{"formula": "tetragonal Al2GeSe", "sg": "I-42d, No. 122", "xc": "vdW-DF-C09", "calculated widest gap near the Fermi level [eV]": 1.265, "calculated gap between filled and empty levels [eV]": 1.265}
{"formula": "tetragonal Cs2CdSnTe4", "sg": "I-42m, No. 121", "xc": "PET-MAD-S 1.6+D3(BJ) (machine-learned potential)", "volume [Å³/atom]": 38.8}